At the hybrid DFT (HSE06) level, CsBaP [No. 60] shows a computed band gap of 1.93 eV.
At the DFT (PBEsol) level, the (10-16) face of Ti₄SiC₃ MAX phase shows a surface energy of 3.00 J/m2.
According to r²SCAN+rVV10, SrZn₂Sb₂ [No. 129] has a formation energy of -0.46 eV/atom.
According to DFT (r2SCAN), the (10-11) face of Sc₄TiTaMo₄C₁₀ [No. 166] has a surface energy of 2.57 J/m2.
At the DFT (r2SCAN) level, Sc₂B₂O [No. 166] shows a net magnetic moment of 0.00 μB/atom.
At the DFT (r2SCAN) level, NbNi₄Zn [No. 216] shows a bulk modulus of 212 GPa.
According to hybrid DFT (HSE06), Pt2TiO6 [P42/mnm] (temperature: 300) has a lattice thermal conductivity along c at 300 K by the Boltzmann equation in HSE06 of 40.48 W/(m K).
According to hybrid DFT (HSE06), LaGaGeO₅ [No. 15] has a computed least direct gap of 5.11 eV.
At the r²SCAN, at 300 K with vibrations level, AlSbO₄ [No. 109] shows a volume at 300 K with vibrations by r2SCAN of 10.31 Å³ per atom.
According to r²SCAN+rVV10, Sm₅Bi₆ [No. 129] (treated as non-magnetic) has a formation energy of -1.04 eV/atom.
At the the Boltzmann equation for a metal (on r²SCAN's electron-phonon coupling, with PBEsol's spin-orbit correction) level, Ta3GaAl [Cmmm] (spin-orbit: if heavy) shows a phonon-limited resistivity at 300 K of 18.57 μΩ cm, a phonon-limited resistivity at 300 K along the best direction in r2SCAN, with any correction for spin-orbit coupling of 10.19 μΩ cm, a ratio of the highest to the lowest resistivity by direction in r2SCAN, with any correction for spin-orbit coupling of 3.19, a mean free path of electrons at 300 K in r2SCAN, with any correction for spin-orbit coupling of 11.7 nm, a Drude lifetime of the electrons at 300 K in r2SCAN, with any correction for spin-orbit coupling of 20.7 fs and a resistivity at 300 K of a square wire 8 nm wide in r2SCAN, with any correction for spin-orbit coupling of 20.3 μΩ cm.
At the DFT (r2SCAN) level, the (10-17) face of NaInO₂ [No. 166] shows a surface energy of 0.92 J/m2.
According to r²SCAN+DMFT at 600 K with a fixed double counting, paramagnetic, with an assumed rate for phonons, Tl₅Fe₈Te₁₀ [No. 87] (double counting: fixed, bands: r2scan, kelvin: 600) has a resistivity at 600 K by DMFT of 526 μΩ cm and a paramagnet's Seebeck coefficient at 600 K by DMFT of -39 μV/K.
According to AMSET without the carriers' screening of phonons (r²SCAN's bands fitted to HSE06's, with spin-orbit coupling), Cs₂KSb [No. 194] (temperature: 300, bands: hse06, carriers: holes, doping: 19) has a mobility of holes at 300 K by AMSET of 2 cm²/(V s), a mobility of holes at 300 K by AMSET along the second-best axis of 2 cm²/(V s), a share of polar phonons in the pure crystal's scattering of holes at 300 K of 95 %, a rate at which polar phonons scatter holes in the pure crystal at 300 K of 306.8 per ps, a mobility with 10¹⁹ holes per cm³ at 300 K by AMSET of 2 cm²/(V s) and a conductivity with 10¹⁹ holes per cm³ at 300 K by AMSET of 3 S/cm.
At the DFT (r2SCAN) level, TlNi₃ScHf₃Te₈ [No. 6] shows a formation energy of -0.86 eV/atom.
According to DFT (r2SCAN), Ti₂CN [No. 141] has a bulk modulus of 281 GPa.